Computed values

According to r2SCAN+rVV10, Ba₂SbO₂SI (P2₁/m, no. 11) has an electrons per atom (filled shells, O 2p) of 5.2, a band centre from the valence band top (filled shells, O 2p) of -2.39 eV, an electrons per atom (filled shells, S 3p) of 5.1, a band centre from the valence band top (filled shells, S 3p) of -1.25 eV, an electrons per atom (filled shells, I 5p) of 5.7 and a band centre from the valence band top (filled shells, I 5p) of -1.58 eV. According to r2SCAN+rVV10, NaTl₂SbBr₆ (P2₁/c, no. 14) has a formation energy of -1.01 eV/atom. At the r2SCAN+rVV10 level, Cd₃In₂Te₆ (C2, no. 5) shows an electrons per atom (filled shells, Cd 4d) of 10, a band centre from the valence band top (filled shells, Cd 4d) of -8.38 eV, an electrons per atom (filled shells, In 5s) of 1.1, a band centre from the valence band top (filled shells, In 5s) of -5.96 eV, an electrons per atom (filled shells, In 5p) of 1.8 and an electrons per atom (filled shells, Te 5s) of 1.8. At the r2SCAN level, MgCuAgIn (F-43m, no. 216) shows a bulk modulus of 86 GPa. At the r2SCAN level, Sr2Pd6GaSi (C2/m) shows an interband ε2 (0.5 eV) of 50, an interband ε2 (0.75 eV) of 33, an interband ε2 (1 eV) of 21, an interband ε2 (1.25 eV) of 17, an interband ε2 (1.5 eV) of 15 and an interband ε2 (2 eV) of 17. At the r2SCAN+rVV10 level, AuPS4 (P-1) shows a shear modulus of 8.0 GPa, a Young's modulus of 20.3 GPa, a Poisson ratio of 0.28, a density of 3.86 g/cm³, a hydrostatic bulk modulus of 9.1 GPa and a universal anisotropy index of 19. At the r2SCAN+rVV10 level, KNH₂SeO₃ (P2₁/c, no. 14) shows a mean Bader basin volume (K) of 19.3 Å³, a mean Bader basin volume (N) of 18.3 Å³, a mean Bader basin volume (H) of 2.7 Å³, a mean Bader basin volume (Se) of 8.9 Å³ and a mean Bader basin volume (O) of 17.5 Å³. At the r2SCAN+rVV10 level, Rb₂AsH (Cmcm, no. 63) shows an electrons per atom (filled shells, Rb 4p) of 6.0, a band centre from the valence band top (filled shells, Rb 4p) of -11.69 eV, an electrons per atom (filled shells, As 4s) of 1.7, a band centre from the valence band top (filled shells, As 4s) of -9.13 eV, an electrons per atom (filled shells, As 4p) of 4.4 and a band centre from the valence band top (filled shells, As 4p) of -0.91 eV. At the r2SCAN level, Hf₄Cu₂AsP (Pm, no. 6) shows a shear modulus of 94.8 GPa, a Young's modulus of 237 GPa, a Poisson ratio of 0.25, a density of 11.6 g/cm³, a hydrostatic bulk modulus of 159 GPa and a universal anisotropy index of 0.35. At the r2SCAN level, AgPd2Te3 (P-3m1) shows a volume of 24.3 Å³/atom. According to r2SCAN, BaGeB₂S₆ (P1, no. 1) has a gap slope with pressure of -9.2 meV/GPa, a calculated gap slope with log volume of 0.44 eV, a calculated least direct gap slope with log volume of 0.29 eV and a hydrostatic bulk modulus of 47.6 GPa. According to r2SCAN, MnNi₂Cu (P4/mmm, no. 123) has a magnetisation of 1.23 T and a spin polarisation at Fermi level of -32 %.